Computed values

With r2SCAN+U, we obtain for Al2MnNiO6 (space group R3) a largest local moment of 2.67 Bohr magnetons, a net magnetization of 0.13 T and an energy advantage of parallel spin alignment over the best alternative arrangement of -3 meV per magnetic atom. With r²SCAN, we obtain for Co2Rh3V11 (space group P-4m2) a largest local moment of 1.18 Bohr magnetons, a net magnetization of 0.14 T, a magnitude of the spin polarisation of the Fermi-level density of states of 36 % and an energy advantage of parallel spin alignment over the best alternative arrangement of 3 meV per magnetic atom.